- the aqueous equilibrium [As(C6H4O2)(OH)] ⇌ [AsO(C6H4O2)]⁻ + H⁺, ligand, in any protonation state: catecholate: LC-ωPBE-D3(BJ)/SMD//B3LYP-D4 with no outer waters and a literature proton hydration energy (remark: the same calculation in ωB97M-V/SMD missed its lab check; the method's mean absolute error on like measurements is 4.1 log units) pKa (25 °C) 12.7
- clean TiN(100), surface N atom (bonded to 5 Ti, and to B of the adsorbate; level with the adsorbate-free surface's top heavy atom) beside the adsorbed product of the step BCl3 → BCl2* + Cl*, coverage = 0.86/nm2: PBEsol ΔSCF on r2SCAN+rVV10 geometries (remark: its lab check passed, but had no case like this; the product may have lower forms) N 1s binding energy (referenced to the Fermi level, calibrated to one measured line) 397.73 eV, N 1s core-level shift with respect to the substrate line 0.29 eV
- reaction Cu(P(CH3)3)(Cp)* → Cu(P(CH3)3)* + (Cp)* on Al-terminated θ-CuAl2(001) precovered with 2.7 CH3CH(CH2)CH3 per nm², in-plane cell area 1.83 nm²: optB88-vdW//rev-vdW-DF2 (remark: the same calculation in rev-vdW-DF2 missed its lab check on clean surfaces' barriers; the saddle has no imaginary mode on a rigid slab; the surface itself rearranges; the layer rearranges into a higher form than its reference, and a lower one may exist; the search may have missed a lower arrangement of the layer) transition-state energy relative to the gas-phase reactant -1.97 eV, ΔΔE_TS (covered − clean, each vs. gas phase) -0.06 eV
- AlSb in F-43m, recoiling Sb atom, bonded to 4 Al, 144-atom cell at 0 K, kicked along [-0.2 -1 -0.57], 29° from pointing at a bonded neighbour, on a line that passes 1.3 Å from the Al atom 2.3 Å ahead, one trajectory after a recoil of 17.2 eV: r2SCAN molecular dynamics instantaneous KE of the primary recoil (t = 859.94 fs) 0.35 eV, instantaneous KE of the primary recoil (t = 1293.34 fs) 0.23 eV
- gaseous HfMe(OMe), name: methoxo(methyl)hafnium: binary-encounter-Bethe (BEB) theory on G0W0 levels//ωB97X-D3(BJ) (remark: not checked against measurements) 50 eV total electron ionisation (EI) cross-section 14.0 Å², 70 eV total electron ionisation (EI) cross-section 14.3 Å², 100 eV total electron ionisation (EI) cross-section 13.6 Å², 200 eV total electron ionisation (EI) cross-section 10.6 Å², 500 eV total electron ionisation (EI) cross-section 6.15 Å², 1000 eV total electron ionisation (EI) cross-section 3.72 Å²
- 4H-carborundum, S_C–V_C complex, 4H polytype, charge +1, spin 1/2, on the hexagonal site of C and the quasi-cubic site of C, about Cs symmetry, nucleus: Si with 4 C at 1.87 to 1.90 Å, 3.07 Å from the atom with the most spin, mean of 2 alike: r2SCAN on HSE06 geometries Voronoi spin population of the atom 0.013 electrons
- the reaction Rh(acac)3* → Rh(acac)2* + acac* on Rh(111) precovered with 5.7 CO per nm², 1.57 nm² cell, acac: acetylacetonate: harmonic transition-state theory on optB88-vdW//rev-vdW-DF2 (remark: the same calculation in rev-vdW-DF2 missed its lab check on clean surfaces' barriers; the saddle has no imaginary mode on a rigid slab; any barrier to entering the layer is left out; DFT didn't follow the whole path; may be too fast, as any rise to the separated fragments isn't counted) base-10 logarithm of the reaction probability per incident gas molecule at 300 °C, if not blocked by the layer 0.0
- clean Pt(111) surface, surface Pt atom (bonded to 9 Pt, and to In of the adsorbate; level with the adsorbate-free surface's top heavy atom; one of 3 alike) beside reacted InMe3 (split into CH3In (on Pt) and 2 × CH3 (on Pt)), coverage = 0.94/nm2: r2SCAN ΔSCF on r2SCAN+rVV10 geometries (remark: its lab check passed, but had no case like this; other products may be lower) Pt 4f7/2 binding energy (referenced to the Fermi level, calibrated to one measured line) 71.03 eV, Pt 4f7/2 core-level shift with respect to the substrate line -0.04 eV, initial-state component of the Pt 4f7/2 binding energy shift with respect to the substrate line -0.32 eV, final-state component of the Pt 4f7/2 CLS (referenced to the substrate line) 0.28 eV
- the gas-phase dissociative electron attachment e⁻ + SbCl3(SMe2) → SbCl2(SMe2)⁻ (as loosely held pieces) + Cl: r2SCAN-D4//ωB97X-D3(BJ) (remark: not checked against measurements; a ground state's spin is unsure) thermochemical threshold at 0 K 1.75 eV
- amorphous Na2Si2O5 network, reaction Na-O + HF → Na-F + H-O of one molecule with one Na-O bond, for one 2.55 Å bond chosen for a low-energy transition state, attacked Na bonded to 5 O, leaving O bonded to 1 Si and 3 Na at 84°, 89° and 161° to that bond: PBE0-D3(BJ) on r2SCAN+rVV10 geometries (remark: a learned potential made the glass) calculated E_LUMO − E_HOMO at Γ for the starting cell without the molecule 6.20 eV
- OH adsorbed on Si-terminated PtSi(011) (axes b < a < c) precovered with 7.6 O per nm², 1.58 nm² cell: rev-vdW-DF2 (remark: the surface itself rearranges; the layer rearranges into a lower form than its reference; may include a further rebuilding of the surface) minimum adsorbate–surface O–Si distance 1.62 Å, intramolecular O–H bond length of the adsorbed species 0.99 Å
- gaseous AlH2(NEtMe), name: (ethylmethylamido)dihydridoaluminium: binary-encounter-Bethe (BEB) theory on G0W0 levels//ωB97X-D3(BJ) (remark: not checked against measurements) 10 eV total electron ionisation (EI) cross-section 0.199 Å², 12 eV total electron ionisation (EI) cross-section 0.685 Å², 15 eV total electron ionisation (EI) cross-section 2.36 Å², 20 eV total electron ionisation (EI) cross-section 6.01 Å², 30 eV total electron ionisation (EI) cross-section 11.0 Å², 50 eV total electron ionisation (EI) cross-section 14.8 Å²
- β-gallium sesquioxide, Fe_Ga–Li_i complex, charge +1, spin 5/2, on the Ga site with 6 O at a mean 2.00 Å, about C1 symmetry, nucleus: O with 1 Li at 1.83 Å, 2 Ga at 1.87 to 2.04 Å and 1 Fe at 2.00 Å, 2.0 Å from the atom with the most spin: DFT-HSE06 ¹⁷O A_iso -12.7 MHz, anisotropic part b of the ¹⁷O hyperfine interaction (A∥ = a_iso + 2b) -2.39 MHz, oxygen-17 quadrupole coupling constant (QCC) 4.36 MHz, asymmetry parameter η 0.84, Voronoi spin population of the atom 0.108 electrons, integrated s spin density inside the atomic PAW sphere 0.008 electrons
- (100) germanium with a 2×1 dimer reconstruction and every dimer atom singly H-terminated, etch step Br2(g) → Br (held as an anion, near the surface but with no covalent bond to it) + Br (on a further Ge and a further Ge), with the surface's Ge-Ge parted (the first reaction of Br2 near the Ge-Ge back bond of (*Ge)2GeBr2; once the site has reacted with 1 HBr), simulation cell of 1.28 nm²: rev-vdW-DF2//r2SCAN+rVV10 (remark: r2SCAN+rVV10 missed its lab check on barriers; another bond may react more easily) barrier height ΔE‡ above the adsorbed pre-reaction complex 0.26 eV, transition-state energy relative to the separated reactants -0.27 eV, back-reaction barrier 0.51 eV, largest energy rise from any state to a later one on the reaction profile (overall barrier) 0.26 eV
- clean rutile TiO2 (110) surface, ordered monolayer of the phosphonic acid C4H11O3P (R-PO(OH)2 → RPO3H* + H*, R = butyl, H* on a surface anion): rev-vdW-DF2 (remark: this kind of calculation missed its lab check; sensitive to the slab's thickness; at one density or more, not every molecule is bonded to the surface; at one density or more, protons moved, so the layer isn't quite the equation's product) packing density with the lowest energy per molecule among 2.61, 3.49 and 5.23 2.61 molecules/nm²
- SiO2 on Si(001), O atom (bonded to 2 Si at 1.60 to 1.62 Å with an angle of 163°; 2.7 Å from the defect's centre; 3.8 Å into the amorphous SiO2 from the interface) at a Si dangling bond (backed by three O) with added CH3 (charge 0; 2.8 Å into the amorphous SiO2 from the interface) in a stack: PBEsol ΔSCF on HSE06 geometries (remark: atoms' shifts narrowly missed their lab check; one small model of the interface) defect-induced shift in the O 1s binding energy of the same atom -0.20 eV, initial-state term of ΔEB(O 1s) relative to the same atom in the defect-free model -0.18 eV, core-hole screening contribution to the O 1s shift with respect to the same atom in the absence of the defect -0.02 eV
- tetragonal dititanium nitride (Ti2N) in P42/mnm, V_Ti–P complex, 5 Ti and 1 N around the P atom, N of the host moved out of lattice position: DFT-r2SCAN nearest P–Ti separation 2.31 Å, nearest P–N separation 2.84 Å, distance from P to the nearest ideal N lattice site (vacant) 0.65 Å, d(P–nearest vacant Ti site) 1.4 Å
- monoclinic zirconium(IV) oxide in P21/c, Tc_Zr center, net magnetization 2 μB (q = -3), 1 μB (q = -4), metastable geometry for q = -3: DFT-HSE06 (remark: one charge is never the lowest (negative U); the host also self-traps holes; such energies were too low in their lab check) Eem for hole capture at q = -4 (vertical, if radiative) 3.34 eV
- adsorbate-free Si(001)-(2x1), band of the antisymmetric N-H stretch of NH2 bonded to Ge (one mode per cell) at the reacting site after the step NH3(g) → NH2* + H* (at neighbouring atoms of two dimers in one row (bare Ge and bare Ge)), in-plane cell area of 2.4 nm²: r2SCAN+rVV10 (remark: the product may have lower forms) average length of the bonds undergoing the stretching vibration 1.016 Å, k∥ (Cartesian, interatomic, along the bond) 40.9 eV/Å²
- interstitially incorporated Ga in amorphous LaAlO3, energetically preferred site of each cell, arithmetic mean over cells: r2SCAN+rVV10 on r2SCAN geometries (remark: not checked against measurements; a learned potential made the glass; charge or spin leaves the guest in some cells) (+/0) donor level above the valence band 3.59 eV
- bare InAs(110), band of the antisymmetric Hf-Cl stretch of Cl bonded to Hf (one mode per cell) at the reacting site after the step HfCl4 → HfCl3* + Cl*, in-plane cell area of 1.6 nm²: r2SCAN+rVV10 (remark: the product may have lower forms) average length of the bonds undergoing the stretching vibration 2.332 Å
- gaseous VCl3(SH), name: trichloro(sulfanyl)vanadium: binary-encounter-Bethe (BEB) theory on G0W0 levels//ωB97X-D3(BJ) (remark: not checked against measurements) 10 eV total electron ionisation (EI) cross-section 0.00691 Å², 12 eV total electron ionisation (EI) cross-section 0.313 Å², 15 eV total electron ionisation (EI) cross-section 2.58 Å², 20 eV total electron ionisation (EI) cross-section 6.93 Å², 30 eV total electron ionisation (EI) cross-section 12.5 Å², 50 eV total electron ionisation (EI) cross-section 16.8 Å²
- 2H-moly disulfide in P63/mmc, C_S–Re_Mo complex, 2H polytype, experimental lattice constants, charge state +1: DFT-r2SCAN (remark: such values missed their lab check, which had only other elements) Mo 3d ΔBE (initial state, defective minus perfect crystal, 2-atom average at 4.0 Å from the defect center) 0.43 eV, S 2p ΔBE (initial state, defective minus perfect crystal, 2-atom average at 4.1 Å from the defect center) 0.30 eV
- gaseous NbH4, name: niobium tetrahydride: binary-encounter-Bethe (BEB) theory on G0W0 levels//ωB97X-D3(BJ) (remark: not checked against measurements) 10 eV total electron ionisation (EI) cross-section 0.132 Å², 12 eV total electron ionisation (EI) cross-section 0.467 Å², 15 eV total electron ionisation (EI) cross-section 2.02 Å², 20 eV total electron ionisation (EI) cross-section 4.09 Å², 30 eV total electron ionisation (EI) cross-section 6.29 Å², 50 eV total electron ionisation (EI) cross-section 7.53 Å²
- fluorinated monoclinic HfO2(001) surface with 7.6 bridging F atoms per nm², intact adsorbed EtOH, coverage = 0.95/nm2: r2SCAN on r2SCAN+rVV10 geometries (remark: one of several forms of this termination; the surface is metastable, as it has a lower form) change in vacuum level on adsorption (after minus before) -0.75 eV
- W in Im-3m, free-standing 1.12 nm thick (110) film, 5 atomic layers, with 7 F atoms/nm² adsorbed in an ordered layer on the top face, 300 K, current along [1-1-1]: PBEsol + non-self-consistent spin-orbit coupling on rescaled r2SCAN geometries (remark: not checked against measurements) ballistic-limit G/W (chemical potential shift Δμ = -0.2 eV) 12.6 G₀/nm, ballistic-limit G/W (chemical potential shift Δμ = -0.1 eV) 12.7 G₀/nm, ballistic-limit G/W (chemical potential shift Δμ = +0.1 eV) 13.4 G₀/nm, ballistic-limit G/W (chemical potential shift Δμ = +0.2 eV) 14.7 G₀/nm
- α-Al2O3(0001) bearing 15.3 bridging OH per nm² (hydroxylated), reaction O-H* + SiHMe(OEt)2 → O-SiHMe(OEt)* + EtOH (first ligand exchange), in-plane supercell area of 1.37 nm²: HSE06-D3(BJ)//r2SCAN+rVV10 lowest unoccupied orbital energy of the slab on the vacuum scale after the step, once any gaseous product has left -0.63 eV
- MoOCl3* dissociation to MoOCl2* + Cl* on Cl/Mo(110) with an initial coverage of 8.0 Cl atoms/nm², in-plane cell area 1.12 nm²: harmonic transition-state theory on RPBE//rev-vdW-DF2 (remark: the layer rearranges into a higher form than its reference, and a lower one may exist; the barrier may be too high, as the path starts above the reactants' lowest state; may be too fast, as any rise to the separated fragments isn't counted; the reactant is unbound in this method, so this means little) 200 °C forward rate constant, log10(k/s⁻¹) 7.1, 300 °C forward rate constant, log10(k/s⁻¹) 8.2, 400 °C forward rate constant, log10(k/s⁻¹) 9.0
- NaCl-type AlN with 37.5% Mg and 12.5% W substitution on the cation sublattice, no applied stress, one SQS realization with cell contents Al24Mg18W6N48: r2SCAN+rVV10 (remark: this method missed its lab check) energy referenced to the wurtzite polymorph -35.6 meV per formula unit
- wurtzite-phase Zn0.67Mg0.33O (0001) layer between two grounded Al-terminated NiAl (001) contacts, 8 cation layers, ordered alloy with the minority cation in zigzag chains, CsCl-structure NiAl electrodes strained to the film's in-plane lattice, single domain: RPBE on r2SCAN+rVV10 geometries (remark: not checked against measurements; an interface reacted; sensitive to the k-mesh; carriers spilled into the film in r2SCAN+rVV10, so barriers and fields reflect a pinned band edge, not the interface) out-of-plane E-field in the film (negative if depolarizing) 2.0 MV/cm
- an uncharged 180° domain wall in an NbOI2-type monolayer of NbOClI (Cl above, I below), started within a pair of chains, two walls per 4 cells: DFT-PBEsol (remark: not checked against measurements; the wall may be at a saddle, and functionals differ widely) domain wall formation energy (< 0 when stripe domains are lower in energy) 0.05 meV/Å, domain-wall width from the steepest row-to-row gradient 3.1 Å, maximum polar displacement within a domain as a fraction of the single-domain value 0.99
- amorphous ternary oxide containing indium and zinc in a mole ratio of 2 to 1, O atom (neighbours In at 2.17 Å (which has 5 O), In at 2.18 Å (6 O), In at 2.20 Å (6 O), In at 2.26 Å (6 O)), non-defective cell, melt-quench realization 4, spectrum broadened by 1 eV, photon energies calibrated using the experimental ZnO peak: r2SCAN with half a core hole (remark: not checked against measurements; a learned potential made the glass) absolute height of the 1st of 3 peaks in the oxygen K-edge absorption spectrum 1.06 Mb, σ_peak (O K-edge, 2nd of 3 peaks) 0.99 Mb, O K-edge XANES peak cross-section (peak 3 of 3) 0.40 Mb